DFT results

Compound & Space group & System & Theory & Atomic volume [Å³ per atom] \\
\hline
NbZrTiO₆ & P3m1 & - & SevenNet-0 (machine-learned potential) & 10.5 \\
MgZnO2 & Cm & -2% uniaxial strain along [100] & rigid-ion Morse (force field) & 11.8 \\